Calculated properties

crystal, theory, remark, 0 K thermochemical threshold energy [eV]
H-atom loss on electron ionization of gaseous CuH2 (products: CuH⁺ + H + 2 e⁻), B2GP-PLYP-D3(BJ)//ωB97X-D3(BJ), not checked against measurements, 10.59
gas-phase ion-pair formation e⁻ + TeH(vinyl) → Te(vinyl)⁺ + H⁻ + e⁻, ωB97M-V//ωB97X-D3(BJ), not checked against measurements, 10.13